β-gallium oxide, complex of a S dopant on an O site and a Ga vacancy, charge 0, spin 1/2, on the Ga site with 4 O at a mean 1.84 Å and the O site with 3 Ga at a mean 1.87 Å, about C1 symmetry, nucleus: Ga with 6 O at 1.95 to 2.13 Å, 3.43 Å from the atom with the most spin by DD-PBE0 on HSE06 geometries (remark: a lower, rearranged state exists) => quadrupole coupling eQVzz/h of ⁶⁹Ga -18.6 MHz, net spin on the atom (in its Voronoi cell) -0.002 electrons
C2H5 adsorbate on Ir(100) by rev-vdW-DF2 (remark: this method missed its lab check) => formation energy (against CH4(g) and H2(g)) 0.62 eV
zinc-blende GaAs [F-43m], interstitial Au, in its lowest form at each charge by HSE06 => lowest principal value of the elastic dipole (positive if it expands the crystal) (charge +1, Fermi level at the valence band top) 8.6 eV, middle principal value of the elastic dipole (positive if it expands the crystal) (charge +1, Fermi level at the valence band top) 11.0 eV, highest principal value of the elastic dipole (positive if it expands the crystal) (charge +1, Fermi level at the valence band top) 11.0 eV
In-Ga-Zn oxide (amorphous, 3:2:1 metal atomic ratio), O atom (neighbours Ga at 1.91 Å (which has 5 O), In at 2.10 Å (6 O), In at 2.18 Å (6 O), In at 2.20 Å (6 O)), defect-free, melt-quenched sample 5, broadened by 1 eV, energy scale aligned to the experimental peak of ZnO by LAK with a full core hole on r²SCAN geometries (remark: such values missed their lab check; a learned potential made the glass) => onset of the O K-edge absorption (where the cross-section reaches 0.25 Mb) 532.26 eV, centroid of the O K-edge absorption (over 528 to 548 eV) 539.04 eV, peak energy of the O K-edge absorption (1st of 3 peaks) 534.2 eV, peak energy of the O K-edge absorption (2nd of 3 peaks) 539.1 eV, peak energy of the O K-edge absorption (3rd of 3 peaks) 542.6 eV
NH2/H-terminated Si(100)-(2×1) (one of each per dimer, all NH2 on one side of the row), etch step (*Si)2(*SiH)Si(NH2) + HF(g) + HF(g) → (*Si)2(*SiH)SiF + HF(g) + NH3(g) (HF replacing NH2, with a second HF as the proton's relay), A_cell = 1.18 nm² by HSE06-D3(BJ)//r²SCAN+rVV10 with a CCSD(T) cluster correction (remark: r2SCAN+rVV10 missed its lab check on barriers; a higher saddle may lie on the way; the saddle covers only a later part of the step; the saddle covers only part of the step) => reverse barrier (from the adsorbed products) 0.28 eV
B1 magnesium oxide, Mg vacancy, total magnetic moment 3 μB for q = +1 and 2 μB for q = 0 by HISS (remark: the carrier changes its orbital on the way; from an extrapolated curve; such barriers missed their lab check, and real ones can be far lower) => classical capture barrier from the configuration-coordinate curves (hole capture at charge 0) 0.06 eV
a-InGaZnO4 with OH coverage of 6.9 nm⁻², N atom (in C7H12NOZr; bonded to 2 C and Zr, and to Ga of the surface) of the adsorbed product of the step O-Zr(C5H5)(NMe2)2* + H2O → O-Zr(C5H5)(NMe2)(OH)* + HNMe2 (earlier: ZrCp(NMe2)3 binds at O-H and loses NMe2 as HNMe2), areal coverage of 0.86 per square nanometer by HSE06 ΔSCF on r²SCAN+rVV10 geometries (remark: its lab check passed, but had no case like this; one small patch, and a learned potential made the glass; the surface is metastable, as it has a lower form; the product may have lower forms) => core-level N 1s binding energy (from the vacuum level of the adsorbate-free surface, calibrated to one measured line) 403.47 eV
V_O+2H complex in a-GaZnO (Ga:Zn = 5:1), avg. over sites by HSE06 (relaxed in HSE06) + transition-state theory with r²SCAN prefactors (remark: a learned potential made the glass; not checked against measurements) => log10 of the lowest-barrier hop's rate per second (charge 0, from two H on metals to H2, at 100 °C) -5.0, log10 of the lowest-barrier hop's rate per second (charge 0, from two H on metals to H2, at 250 °C) 0.2, log10 of the lowest-barrier hop's rate per second (charge 0, from two H on metals to H2, at 400 °C) 3.1
loss of one O atom from adsorbed O3 to the Ni(111) surface, leaving O2* and O* by r²SCAN+rVV10//rev-vdW-DF2 (remark: the same calculation in rev-vdW-DF2 missed its lab check; it probably has a faster way to split; no saddle, as the path falls straight to the products; further bonds break past the saddle) => energy of the proposed path's top relative to the gas-phase reactant -3.63 eV
hafnium silicate [I41/amd, no. 141], complex of a F dopant on an O site and Si on the Hf site, charge -1, atom: Si with 3 O at 1.83 to 1.96 Å, part of the defect by HSE06 ΔSCF on r²SCAN geometries (remark: such values missed their lab check; the frozen core may make Si's shifts 10 to 20% too large) => core-level Si 2p binding-energy shift (relative to the perfect crystal) -1.41 eV
α-cristobalite SiO2(101) with 4.9 single silanols per nm², surface O atom (bonded to Si, and to Al of the adsorbate; 0.3 Å below the adsorbate-free surface's top heavy atom) beside the adsorbed product of the step O-AlMe2* + N2H4 → O-AlMe(NHNH2)* + CH4 (earlier: AlMe3 monomer binds at O-H and loses Me as CH4), coverage 0.61 per nm² by PBEsol ΔSCF on r²SCAN+rVV10 geometries (remark: its lab check passed, but had no case like this; the product may have lower forms) => core-level O 1s binding energy (from the vacuum level of the adsorbate-free surface, calibrated to one measured line) 536.85 eV, core-level O 1s binding-energy shift (relative to the substrate's own line) -1.09 eV
substitutional Sc on one Al site 5.3 Å below the Al-terminated Al3Ta(110) surface by BEEF-vdW on rescaled rev-vdW-DF2 geometries (remark: the same calculation in rev-vdW-DF2 missed its lab check on pure metals) => substitution energy (Sc taken from solid Sc, Al returned to solid Al) 1.04 eV
In-Ga-Zn oxide (amorphous, 1:3:6 metal atomic ratio), Zn atom (bonded to 4 O; 3.31 Å from the defect) at interstitial H (charge -1; as H on metal; nearest metals Zn at 1.6 Å, Zn at 1.8 Å, Ga at 2.5 Å, Zn at 3.1 Å and Zn at 3.3 Å) by r2SCAN (remark: such values missed their lab check; a learned potential made the glass; usually not the lowest form at this charge) => quadrupole coupling C_Q of ⁶⁷Zn 18.5 MHz, field-gradient asymmetry η 0.59
In-Ga-Zn oxide (amorphous, 10:1:1 metal atomic ratio), In atom (with a share of the trapped electrons; neighbours O at 2.16, 2.21, 2.21 and 2.35 Å; nearest metal In at 3.00 Å; 1.96 Å from the defect) at an O vacancy (charge 0; the missing O was bonded to 4 In; nearest metals In at 1.7 Å, In at 2.0 Å, In at 2.5 Å, In at 2.9 Å and Zn at 3.7 Å) by HSE06 on r²SCAN geometries (remark: such values missed their lab check, which had only other elements; a learned potential made the glass; the sign means little, as η is near 1) => quadrupole coupling C_Q of ¹¹⁵In 282 MHz, field-gradient asymmetry η 0.99
NiF2(110), reaction NiH* + F* → Ni vacancy + NiHF(g) at a top Ni atom (originally bonded to 5 F), 1.20 nm² cell by rev-vdW-DF2//r²SCAN+rVV10 (remark: not checked against measurements; a structure isn't fully relaxed; its electronic state is in doubt) => desorption energy of the etch product 4.65 eV
Ti(0001) (clean surface), ordered monolayer of the thiol C6H6S (R-SH → RS* + ½ H2, R = phenyl) by BEEF-vdW on rev-vdW-DF2 geometries (remark: not checked against measurements; r2SCAN+rVV10's magnetism here may be an artefact; a small difference, which magnifies errors; at one density or more, a ring has leant over, and binds through its carbons; at one density or more, without spin, though the layer may be magnetic; at one density or more, a packing with broken molecules is lower, so the layer may not last) => reaction energy per added molecule (on going from 3.85 to 4.49 per nm², negative if favourable) -0.1 eV